Computed values

formula, theory, F-B distance in the transition state (breaking bond) [Å], magnitude of the transition state's imaginary frequency (rigid slab) [cm-1], net Bader charge on the adsorbate in the transition state [e], zero-point correction to the forward barrier [eV]
"F-transfer step from adsorbed BHF₂ to the Mo(321) surface, BHF₂* → BHF* + F*", rev-vdW-DF2, 1.74, 237, -0.91, -0.03